DFT results

Calculations on the TS geometry for migration of atomic phosphorus into the NbSi₂(101̄2) surface terminated by Si (1.0 P/nm², most stable surface site ↔ most stable subsurface site within the top 2.15 Å) with rev-vdW-DF2 (remark: the saddle leads to a state with a displaced host atom) yield a lower frequency of the two P modes orthogonal to the reaction coordinate in a rigid host of 311 cm^-1 and a higher frequency of the two P modes orthogonal to the reaction coordinate in a rigid host of 415 cm^-1.